DFT results

francium potassium iodide Fr2KI3 [P-3m1, no. 164]
functional: r²SCAN+rVV10
K–I nearest-neighbor distance: 3.57 Å
Fr–I nearest-neighbor distance: 3.88 Å

BaTi2O5 (barium dititanate) [C2, no. 5]
functional: DFT (r2SCAN)
Ti–O nearest-neighbor distance: 1.72 Å
Ba–O nearest-neighbor distance: 2.68 Å

calcium titanium oxide Ca2TiO4 [Pnma, no. 62]
functional: DFT (r2SCAN)
Ti–O nearest-neighbor distance: 1.82 Å
Ca–O nearest-neighbor distance: 2.31 Å

TeO3 (tellurium trioxide) [R-3c, no. 167]
functional: DFT (r2SCAN)
Te–O nearest-neighbor distance: 1.92 Å

apatite-type Ba2La3Si3O12F
functional: DFT (r2SCAN)
Si–O nearest-neighbor distance: 1.62 Å
La–O nearest-neighbor distance: 2.37 Å
La–F nearest-neighbor distance: 2.52 Å
Ba–O nearest-neighbor distance: 2.67 Å

melilite-type Ba2CuGe2O7
functional: DFT (r2SCAN)
Ge–O nearest-neighbor distance: 1.72 Å
Cu–O nearest-neighbor distance: 1.94 Å
Ba–O nearest-neighbor distance: 2.67 Å

Ba-Au compound Ba3Au2 [R-3m, no. 166]
functional: r²SCAN+rVV10
Ba–Au nearest-neighbor distance: 3.23 Å

Zn2TeSe [P-4m2]
functional: r²SCAN+rVV10
Zn–Se nearest-neighbor distance: 2.48 Å
Zn–Te nearest-neighbor distance: 2.60 Å

MnS2 (manganese disulfide) [R-3m, no. 166]
functional: r²SCAN+rVV10
Mn–S nearest-neighbor distance: 2.34 Å

gadolinium copper oxide GdCuO2 [P63/mmc, no. 194]
functional: DFT (r2SCAN)
Cu–O nearest-neighbor distance: 1.80 Å
Gd–O nearest-neighbor distance: 2.33 Å

CuAsS2 [Pnma]
functional: r²SCAN+rVV10
As–S nearest-neighbor distance: 2.23 Å
Cu–S nearest-neighbor distance: 2.24 Å

Bi2TeO6 [Cmce, no. 64]
functional: DFT (r2SCAN)
Te–O nearest-neighbor distance: 1.87 Å
Bi–O nearest-neighbor distance: 2.24 Å

vacancy-ordered double perovskite cesium hexabromoplatinate [Fm-3m, no. 225]
functional: r²SCAN+rVV10
Pt–Br nearest-neighbor distance: 2.49 Å
Cs–Br nearest-neighbor distance: 3.75 Å

ThIBr3 [C2/m, no. 12]
functional: r²SCAN+rVV10
Th–Br nearest-neighbor distance: 2.72 Å
Th–I nearest-neighbor distance: 3.14 Å

BiMn(AsO4)2 [Imm2, no. 44]
functional: DFT (r2SCAN)
As–O nearest-neighbor distance: 1.68 Å
Mn–O nearest-neighbor distance: 2.15 Å
Bi–O nearest-neighbor distance: 2.24 Å

calcium manganese sulfide CaMn8S16 [P-3m1, no. 164]
functional: r²SCAN+rVV10
Mn–S nearest-neighbor distance: 2.34 Å
Ca–S nearest-neighbor distance: 2.79 Å

tetragonal barium tungstate
functional: DFT (r2SCAN)
W–O nearest-neighbor distance: 1.78 Å
Ba–O nearest-neighbor distance: 2.75 Å

cubic titanium disulfide [Fd-3m, no. 227]
functional: DFT (r2SCAN)
Ti–S nearest-neighbor distance: 2.43 Å

BaPtCl5 [C2/c]
functional: r²SCAN+rVV10
Pt–Cl nearest-neighbor distance: 2.32 Å
Ba–Cl nearest-neighbor distance: 3.12 Å

Zr8C3N2 [C2/m]
functional: DFT (r2SCAN)
Zr–N nearest-neighbor distance: 2.25 Å
Zr–C nearest-neighbor distance: 2.27 Å

YRh2B2C [I4/mmm, no. 139]
functional: DFT (r2SCAN)
B–C nearest-neighbor distance: 1.49 Å
Rh–B nearest-neighbor distance: 2.18 Å
Y–C nearest-neighbor distance: 2.66 Å

Tl2CoBr2F2 [C2/m, no. 12]
functional: r²SCAN+U+rVV10
Co–F nearest-neighbor distance: 1.97 Å
Tl–F nearest-neighbor distance: 2.62 Å
Co–Br nearest-neighbor distance: 2.66 Å

TiTeSe4 [C2/m, no. 12]
functional: r²SCAN+rVV10
Ti–Se nearest-neighbor distance: 2.57 Å
Te–Se nearest-neighbor distance: 2.75 Å

gadolinium vanadium oxide Gd2V2O7 [Fd-3m, no. 227]
functional: DFT (r2SCAN)
V–O nearest-neighbor distance: 1.95 Å
Gd–O nearest-neighbor distance: 2.18 Å

ordered CuInSe0.5S1.5 [C2, no. 5]
functional: DFT (r2SCAN)
Cu–S nearest-neighbor distance: 2.30 Å
Cu–Se nearest-neighbor distance: 2.46 Å
In–S nearest-neighbor distance: 2.49 Å

SbS2 [C2/m, no. 12]
functional: r²SCAN+rVV10
shortest S–S bond length: 2.06 Å
Sb–S nearest-neighbor distance: 2.45 Å

Te2SO7 [Pmn21, no. 31]
functional: r²SCAN+rVV10
S–O nearest-neighbor distance: 1.46 Å
Te–O nearest-neighbor distance: 1.90 Å

titanium tantalum oxide TiTa2O6 [P42/mnm, no. 136]
functional: DFT (r2SCAN)
Ta–O nearest-neighbor distance: 1.99 Å
Ti–O nearest-neighbor distance: 2.09 Å

manganese fluoride MnF5 [P21, no. 4]
functional: r²SCAN+rVV10
Mn–F nearest-neighbor distance: 1.68 Å

ordered Sc0.25Al0.75N [Cm, no. 8]
functional: DFT (r2SCAN)
Al–N nearest-neighbor distance: 1.86 Å
Sc–N nearest-neighbor distance: 2.01 Å

sodium silver ruthenium bromide NaAg2RuBr8 [P2/m, no. 10]
functional: r²SCAN+rVV10
Ru–Br nearest-neighbor distance: 2.49 Å
Ag–Br nearest-neighbor distance: 2.66 Å
Na–Br nearest-neighbor distance: 2.88 Å

SrGeO3 (strontium germanate) [Pm-3m, no. 221]
functional: DFT (r2SCAN)
Ge–O nearest-neighbor distance: 1.90 Å
Sr–O nearest-neighbor distance: 2.69 Å